monoclinic cobalt monogermanide (C2/m), spin-unpolarized by r²SCAN → D_calc 8.43 g/cm^3, atomization energy per atom 4.35 eV per atom, electronic density of states at the Fermi level N(EF) 0.482 per eV per atom [measured: CoGe (Ni3Sn4 type, C2/m): density = 8.24 g/cm³ (pycnometric)]
In2Ge3 (P-3), spin-unpolarized by r²SCAN → D_calc 6.01 g/cm^3, atomization energy per atom 3.23 eV per atom, electronic density of states at the Fermi level N(EF) 0.27 per eV per atom
K2Na3B3 (P-1) by r²SCAN → D_calc 1.14 g/cm^3, energy relative to competing phases 98 meV atom⁻¹, atomization energy per atom 2.90 eV per atom, electronic density of states at the Fermi level N(EF) 0.40 per eV per atom
BiGeNbSe6 (P-1) by r2SCAN+rVV10 → D_calc 5.89 g/cm^3, energy relative to competing phases 18 meV atom⁻¹, atomization energy per atom 3.84 eV per atom, electronic density of states at the Fermi level N(EF) 0.06 per eV per atom